orthorhombic ordered Zr$_{0.5}$Ti$_{0.5}$O$_2$ in Pnc2, orthorhombic | r²SCAN | mean atomic volume: 11.3 Å3/atom